First-principles data

Task: estimate the HSE06+D3(BJ) result for triclinic SbBr₃ (P1̄) (at 1 GPa).
Answer: lowest ω_opt(Γ) (< 0 if imaginary) 50.14 cm-1

Q: What does TPSS give for monoclinic VSn₂Se₄Te₂ (C2/m) (on the lattice of VPt2Se4Te2)?
A: The magnetization M is 0.19 μB/atom.

Q: What does r²SCAN give for orthorhombic ZrTiPd (Cmcm)?
A: The mean density of states in a window of roughly ±0.4 eV centred on EF is 0.710 states/eV per atom, the maximum zone-centre phonon frequency ω_max of the modelled cell is 268.3 cm-1 and the energy of mixing ΔE_mix (reference states: Zr₂Pd and Ti₂Pd, both in space group I4/mmm) is 39.29 meV atom⁻¹.

Task: estimate the HSE06 result for Ti2LiSb3 (P-4m2) (on the lattice of Ti2ZnSb3).
Answer: calculated band gap 0.00 eV